Calculations on a C dangling bond (backed by three Si, a C adatom over a second-layer C) with added SH near the interface of SiO2 on the polar faces of 4H-SiC (0.4 Å into the amorphous SiO2 from interface 1, the Si face, (0001), of 4H-SiC against SiO2) with TASK (remark: one site in one model; a lower structure may be missing; the passivant also bonds to other atoms; the defect moves or rebonds away from this site; a nearby site is lower; a lower state of another sort isn't counted; its depth differs with its charge; the same calculation in HSE06 missed its lab check) yield a transition level above valence band of 4H-SiC (+1/0) of 1.88 eV.